DFT results

[r2SCAN ΔSCF on r2SCAN+rVV10 geometries] adsorbate-free Cu(111), surface Cu atom (bonded to 9 Cu, and to Cl of the adsorbate; level with the adsorbate-free surface's top heavy atom; one of 3 alike) beside reacted SiMe2Cl2 (split into C2H6ClSi (on Cu) and Cl (on Cu)), coverage 1.14 × 10¹⁴ cm⁻² (remark: its lab check passed, but had no case like this; other products may be lower): Cu 2p3/2 binding energy (referenced to the Fermi level, calibrated to one measured line) = 932.60 eV, Cu 2p3/2 BE shift from the substrate signal = -0.20 eV, Cu 2p3/2 XPS shift due to initial-state effects, measured from the substrate's own peak = -0.33 eV, Cu 2p3/2 XPS shift due to final-state effects, measured from the substrate's own peak = 0.13 eV